{"formula": "NiRh", "sg": "P4/mmm", "xc": "DFT (LDA)", "electronic DOS in a window of about ±0.2 eV centered on the Fermi energy [states/eV per atom]": 1.561, "average Fermi velocity [10⁵ m/s]": 3.229, "intraband plasma frequency ωp (isotropic average) [eV]": 7.449, "unscreened plasma energy in the basal plane [eV]": 7.568, "bare c-axis plasma frequency ωp,c [eV]": 7.205, "directionally averaged resistivity–mean free path product [10⁻¹⁶ Ω m²]": 4.071}